First-principles data

We ran r2SCAN on a Zn atom (bonded to 4 O; 3.52 Å from the defect) at an O vacancy holding one H (charge -1; as H on metal; the missing O was bonded to 3 In and 1 Zn; nearest metals Zn at 1.7 Å, In at 2.0 Å, In at 2.3 Å, In at 2.3 Å and Zn at 3.0 Å) in amorphous-phase InGaZnO4 (remark: such values missed their lab check; a learned potential made the glass; it may ionize in a larger cell; metals trap two of the electrons, and in HSE06 such forms are almost never as stable as charge +1) and found that its quadrupole coupling C_Q of ⁶⁷Zn is 48.1 MHz and its field-gradient asymmetry η is 0.11.
When a Zn atom (bonded to 4 O; 3.54 Å from the defect) at interstitial H (charge +1; as a hydroxyl; nearest metals Zn at 2.3 Å, Zn at 2.4 Å, Zn at 2.5 Å, Zn at 2.6 Å and Zn at 2.7 Å) in amorphous In-Zn-O with In:Zn = 1:3 is calculated with r2SCAN (remark: such values missed their lab check; a learned potential made the glass; the sign means little, as η is near 1), the quadrupole coupling C_Q of ⁶⁷Zn is 18.6 MHz and the field-gradient asymmetry η is 0.93.
When a Zn atom (bonded to 4 O; 3.13 Å from the defect) at interstitial H (charge -1; as a hydroxyl; nearest metals In at 2.5 Å, Zn at 2.7 Å, Zn at 2.7 Å, Zn at 2.7 Å and Zn at 2.7 Å) in a-In–Ga–Zn–O with cation ratio In:Ga:Zn = 1:1:4 is calculated with r2SCAN (remark: such values missed their lab check; a learned potential made the glass; metals trap two of the electrons, and in HSE06 such forms are almost never as stable as charge +1; includes a lasting rearrangement of the glass), the quadrupole coupling C_Q of ⁶⁷Zn is 35.2 MHz and the field-gradient asymmetry η is 0.21.